We ran rev-vdW-DF2 on the reaction Al(CH3CH(CH2)CH3)(iPr-amd)* → Al(CH3CH(CH2)CH3)* + iPr-amd* on Al/Co-terminated CoAl(110) (iPr-amd: N,N'-diisopropylacetamidinate) and found that its dTS(Al-N), breaking bond is 2.85 Å, its TS imaginary mode frequency with a frozen slab (absolute value) is 84 cm^-1, its Bader charge on the adsorbate in the transition state (net) is 0.13 e and its ZPE difference between transition state and initial state is -0.01 eV. We ran rev-vdW-DF2 on the reaction Al(Me-amd)(C2H5)* → Al(C2H5)* + Me-amd* on Al-terminated θ-CuAl2(001) (Me-amd: N,N'-dimethylacetamidinate) (remark: the saddle has no imaginary mode on a rigid slab; DFT didn't follow the whole path) and found that its dTS(Al-N), breaking bond is 3.52 Å and its ZPE difference between transition state and initial state is -0.05 eV. We ran rev-vdW-DF2 on the reaction Al(dmap)Cl2* → AlCl2* + dmap* on Al/Ni-terminated NiAl(110) (dmap: 1-dimethylamino-2-propoxide) (remark: DFT didn't follow the whole path) and found that its dTS(Al-N), breaking bond is 3.23 Å, its TS imaginary mode frequency with a frozen slab (absolute value) is 76 cm^-1, its Bader charge on the adsorbate in the transition state (net) is -0.58 e and its ZPE difference between transition state and initial state is -0.05 eV. We ran rev-vdW-DF2 on the surface step AlH(N(CH3)3)* → AlH* + N(CH3)3* on the Al/Rh-terminated RhAl(110) surface (remark: further bonds break past the saddle) and found that its dTS(Al-N), breaking bond is 3.64 Å, its TS imaginary mode frequency with a frozen slab (absolute value) is 52 cm^-1, its Bader charge on the adsorbate in the transition state (net) is 0.77 e and its ZPE difference between transition state and initial state is -0.10 eV.